{"compound": "missing oxygen atom near the interface of o-Hf0.5Zr0.5O2(100) on a-SiO2", "system": "at a depth of 1.8 Å in orthorhombic Hf0.5Zr0.5O2, measured from interface 1", "method": "r²SCAN", "remark": "one site in one model; the same calculation in HSE06 missed its lab check", "E(0/-2) − E_v, orthorhombic Hf0.5Zr0.5O2 [eV]": 4.33}
{"compound": "ruthenium metal (Ru)", "space_group": "P63/mmc", "system": "decohesion at a (0001) layer of interstitial hydrogen atoms, 5.26 H atoms/nm² (1 per 3 primitive surface cells), charge-neutral supercell, cleaved between atomic layers 2.13 Å apart", "method": "PBEsol on rescaled r²SCAN geometries", "remark": "not checked against measurements", "relaxed cleavage energy (sum over both faces) [J/m²]": 5.27}
{"compound": "amorphous oxide of Ga and Zn in the atomic ratio 5:1", "system": "O atom (bonded to 2 Ga and 1 Zn; 3.61 Å from the defect) at an O vacancy (charge 0; the missing O was bonded to 3 Ga; nearest metals Ga at 1.5 Å, Ga at 1.7 Å, Ga at 2.4 Å, Ga at 3.1 Å and Ga at 3.4 Å)", "method": "HSE06 on r²SCAN geometries", "remark": "such values missed their lab check; a learned potential made the glass", "¹⁷O quadrupole coupling C_Q (eQV_zz/h) [MHz]": 5.52}
{"compound": "amorphous oxide of Ga and Zn in the atomic ratio 1:5", "system": "O atom (bonded to 1 Ga and 2 Zn; 3.36 Å from the defect) at an O vacancy with one H 2.4 Å away (charge -1; as H on metal; the missing O was bonded to 4 Zn; the metals nearest to the vacant site are Zn at 1.6 Å, Zn at 1.6 Å, Zn at 1.8 Å, Zn at 2.3 Å and Zn at 3.2 Å)", "method": "LAK on r²SCAN geometries", "remark": "such values missed their lab check; a learned potential made the glass; the structure isn't a minimum in HSE06; it may ionize in a larger cell; metals trap two of the electrons, and in HSE06 such forms are almost never as stable as charge +1", "¹⁷O quadrupole coupling C_Q (eQV_zz/h) [MHz]": -3.87}